We ran RPBE on a Ge DB backed by three O atoms near the Ge(001)/GeO2 interface (3.7 Å into the amorphous GeO2 from interface 2, total charge 0, reaction: Ge-H + NH3 → Ge-NH2 + H2) (remark: one path at one site in one model; the bonds that change differ from those named; more than one step, with one saddle converged; not checked against measurements) and found that its energy of the transition state relative to the neutral passivated site alone and NH3 in the gas is 2.23 eV.